an interstitial O2 molecule in amorphous Ga-Zn oxide (Ga:Zn = 1:5), at a site beside a void where it rests at charge 0 as a triplet O2 molecule, with O bonded to no metal, and O bonded to Zn at 2.47 Å, Fermi level at the conduction band minimum, against O2 gas
functional: DD-PBE0
remark: a learned potential made the glass; not checked against measurements, and a related check on crystals missed; without dispersion; one site in one model; includes a lasting rearrangement of the glass
energy required to form the defect in charge state -2: -1.79 eV

tetragonal W₂N (#141), neutral W vacancy defect (VW)
functional: optB86b-vdW on r2SCAN geometries
remark: not checked against measurements; may be off by 1 eV or more, as the host rearranges round the W vacancy; the host's order may not be its lowest; two searches gave different forms of the vacancy; the vacancy reconstructs
formation energy referenced to bulk W: -2.15 eV

Cl on O's site in amorphous In-Ga-Zn oxide (In:Ga:Zn = 1:1:4), at an O site originally bonded to Ga at 1.85 Å, Ga at 1.85 Å, Zn at 1.92 Å, Fermi level at the conduction band minimum, against ½Cl2 and ½O2
functional: DD-PBE0
remark: a learned potential made the glass; not checked against measurements; one site in one model; includes a lasting rearrangement of the glass
energy required to form the defect in charge state -1: 3.46 eV

SiHF2 adsorbed on Si-terminated IrSi(011) (axes b < a < c)
functional: rev-vdW-DF2
remark: this method missed its lab check
ΔE_form with HF, SiH₄ and H₂ gases as the energy reference: -3.99 eV

CH₃CH(C)CH₃ on Al/Co-terminated CoAl(110)
functional: rev-vdW-DF2
remark: this method missed its lab check
formation energy w.r.t. CH₄(g) + H₂(g): 2.21 eV

CCO adsorbed on Ir(211)
functional: rev-vdW-DF2
remark: this method missed its lab check
ΔE_form with CH₄, H₂O and H₂ gases as the energy reference: 2.63 eV

Cl at an interstitial site in low-density amorphous InGaZnO₄, ρ = 4.75 g cm⁻³, where the charge -1 state is a chloride ion with Cl bound to one In at 2.60 Å and one Ga at 2.67 Å, Fermi energy at the conduction band edge, relative to half a Cl₂ molecule
functional: HSE06 (relaxed in HSE06)
remark: a learned potential made the glass; not checked against measurements; one site in one model; includes a lasting rearrangement of the glass
energy required to form the defect in charge state -1: -1.44 eV

CCHCHCCC on Ru(10-11)
functional: r2SCAN+rVV10//rev-vdW-DF2
remark: the same calculation in rev-vdW-DF2 missed its lab check
formation energy w.r.t. CH₄(g) + H₂(g): 5.91 eV

N_O in amorphous In-Zn oxide (In:Zn = 1:3), O site originally coordinated by two Zn (1.99, 2.02 Å) and two In (2.13, 2.30 Å), Fermi level at the CBM, relative to ½N₂ and ½O₂
functional: HISS
remark: a learned potential made the glass; not checked against measurements, and a related check on crystals missed; one site in one model
energy required to form the defect in charge state +1: 6.63 eV
energy required to form the defect in charge state -1: 3.51 eV

vacant O site near the boundary between non-crystalline Al₂O₃ and non-crystalline InGaZn₄O₇, 0.2 Å into the amorphous Al2O3 from interface 1, at a site bonded to 1 Al + 1 Ga + 2 Zn, Fermi level at the VBM of amorphous InGaZn4O7, against O2 molecules
functional: DFT-r2SCAN
remark: one site in one model; a nearby site is lower; a lower state of another sort isn't counted; not checked against measurements
formation energy of the +1 charge state: 3.57 eV

CH₃N(CH₂)CH₃ on Al-terminated Al₃Ti(110)
functional: RPBE//rev-vdW-DF2
remark: the same calculation in rev-vdW-DF2 missed its lab check
ΔE_form with CH₄, NH₃ and H₂ gases as the energy reference: 3.37 eV

MoHCp adsorbed on Mo(110)
functional: optB88-vdW//rev-vdW-DF2
remark: the same calculation in rev-vdW-DF2 missed its lab check
formation energy, ΔE_form, using solid Mo, CH₄ gas and H₂ gas as references: 3.98 eV

Mo(NH)I2 adsorbed on Mo/N-terminated β-Mo2N(001)
functional: r2SCAN+rVV10//rev-vdW-DF2
remark: the same calculation in rev-vdW-DF2 missed its lab check; the program warned about an electronic state; some starts fell apart, so it may be short-lived
formation energy (reference phases: Mo(s), HI(g), NH₃(g), H₂(g)): -4.39 eV

CH₃NC(CH₃)(O)NCH₃ on Ni(111)
functional: optB88-vdW//rev-vdW-DF2
remark: the same calculation in rev-vdW-DF2 missed its lab check
formation energy relative to CH₄(g), NH₃(g), H₂O(g) and H₂(g): 4.26 eV

F_O in amorphous In-Ga oxide (In:Ga = 2:1), parent site O, CN = 3: Ga 1.90 Å, In 2.03 Å, In 2.18 Å, Fermi level: CBM, references: ½F₂, ½O₂
functional: HISS
remark: a learned potential made the glass; not checked against measurements; one site in one model; includes a lasting rearrangement of the glass
energy required to form the defect in charge state -1: 0.23 eV

Ta(C2H4)(CH3)3Cl adsorbed on Al-terminated Al3Ta(110)
functional: r2SCAN+rVV10//rev-vdW-DF2
remark: the same calculation in rev-vdW-DF2 missed its lab check
formation energy (reference phases: Ta(s), CH₄(g), HCl(g), H₂(g)): 2.44 eV

surface-bound Si(CH₃)(N(C(CH₃)(NCH₃))(CH₃)) on a (0001)-oriented cobalt substrate
functional: RPBE//rev-vdW-DF2
remark: the same calculation in rev-vdW-DF2 missed its lab check
formation energy relative to CH₄(g), NH₃(g), SiH₄(g) and H₂(g): 5.30 eV

molecular O₂ trapped interstitially in an amorphous In/Ga/Zn oxide, In:Ga:Zn = 5:1:3, void-adjacent site where it sits as triplet O₂ in charge state 0, neither O bonded to a metal, E_F at the CBM, relative to O₂ gas
functional: DFT-r2SCAN
remark: a learned potential made the glass; not checked against measurements, and a related check on crystals missed; without dispersion; one site in one model
energy required to form the defect in charge state 0: 0.33 eV
energy required to form the defect in charge state -1: 0.39 eV
energy required to form the defect in charge state -2: 0.83 eV

near-interface H interstitial in nitrided SiO₂/4H-SiC on the polar faces, 1.2 Å into the amorphous SiO2 from interface 2, the C face, (000-1), of 4H-SiC against nitrided SiO2, bonded to 1 N at charge +1, bonded to 1 C at charge -1, Fermi level at the VBM of 4H-SiC, against H2 molecules
functional: DFT-HSE06
remark: one site in one model; probably a metastable form; the H stays a proton, with its electrons on the stack's own atoms; not checked against measurements
formation energy of the 0 charge state: 0.76 eV

cyclo-CCHCHCHCH adsorption structure on NiSi(111) with Ni/Si surface termination
functional: optB88-vdW//rev-vdW-DF2
remark: the same calculation in rev-vdW-DF2 missed its lab check
formation energy w.r.t. CH₄(g) + H₂(g): 5.22 eV

CH₂CH on Si-terminated h-MoSi₂(10-11)
functional: optB88-vdW//rev-vdW-DF2
remark: the same calculation in rev-vdW-DF2 missed its lab check
formation energy w.r.t. CH₄(g) + H₂(g): 1.49 eV

interstitial oxygen near the SiO₂/Si(110) heterointerface, 2.0 Å into the Si from interface 1, bonded to 2 Si at charge 0, Fermi level at the VBM of Si, against O2 molecules
functional: HISS
remark: one site in one model; not checked against measurements
formation energy of the 0 charge state: -3.50 eV

Rh(CH2CHCH)(CO)2 adsorbed on Al/Rh-terminated RhAl(110)
functional: optB88-vdW//rev-vdW-DF2
remark: the same calculation in rev-vdW-DF2 missed its lab check
formation energy (reference phases: Rh(s), CH₄(g), H₂O(g), H₂(g)): 5.13 eV

one Cl atom replacing one O atom in amorphous In-Ga-Zn oxide (In:Ga:Zn atomic ratio 1:2:1), averaged over sites, Fermi level at E_C, chemical potentials from ½Cl₂ and ½O₂
functional: DD-PBE0
remark: a learned potential made the glass; not checked against measurements
energy required to form the defect in charge state +1: 2.09 eV